compound; system; theory; remark; result
α-cristobalite SiO2(101) with 4.9 single silanols per nm²; band of the antisymmetric deformation of CH3 bonded to C (2 modes per cell) at the reacting site after the step O-MoCl4* + BEt3 → O-MoEtCl3* + BEt2Cl (earlier: MoCl5 binds at O-H and loses Cl as HCl), 1.6 nm² cell; r2SCAN+rVV10; "such values missed their lab check in r2SCAN+rVV10; the product may have lower forms"; "harmonic band position averaged over modes with intensities as weights 1466 cm^-1; harmonic freq. (deuterated, H → D) 1061 cm^-1"
hydroxylated m-HfO2(001) (7.6 μ-OH per nm²); band of the O-H stretch of OH bonded to two Hf (3 modes per cell) at the reacting site before the step O-H* + MoO2Cl2 → O-MoO2Cl* + HCl, 1.1 nm² surface cell; r2SCAN+rVV10; such values missed their lab check in r2SCAN+rVV10; "harmonic band position averaged over modes with intensities as weights 3819 cm^-1; ν_anh (Morse estimate) 3633 cm^-1; harmonic freq. (deuterated, H → D) 2780 cm^-1"